Calculated properties

DFT-r2SCAN run on AuMg2Rh [No. 225] finished: reflection dip wavelength λ_dip = 520 nm, dip reflectance = 45 %